DFT results

GGA-PBEsol gives orthorhombic NbW$_2$C$_2$N (space group Amm2, No. 38) (remark: without LO-TO splitting) a highest Γ-point phonon frequency of 662 cm⁻¹.

r²SCAN gives GaAl3As3Sb (space group Cm) (-1.5% biaxial strain in the (100) plane) (remark: without LO-TO splitting) a highest Γ-point phonon frequency of 368 cm⁻¹.